- monoclinic HfMo2O8 in C2/c, (1 1 0) face: r²SCAN E_vac − E_VBM 9.23 eV